Computed values

Formula	Symmetry	Case	Functional	Remark	Result
SrMgZn2Ge2	P-3m1	-2.4% biaxial strain in the (0001) plane, other dimensions held	r²SCAN	doubtful: two programs disagree under PBEsol	E(ε) − E(0) 15.22 meV atom⁻¹
hcp Cd	No. 194	at 1.5 GPa	GGA-PBEsol	-	D(E) averaged from about 0.2 eV below to about 0.2 eV above EF 0.218 states/eV per atom; mean carrier speed at the Fermi energy 14.21 10⁵ m/s; isotropically averaged Drude plasma energy 8.086 eV; intraband plasma frequency ωp (E ∥ ab) 7.768 eV; intraband plasma energy for polarisation parallel to the c axis 8.686 eV; product of resistivity and electron mean free path, averaged over directions 11.91 10⁻¹⁶ Ω m²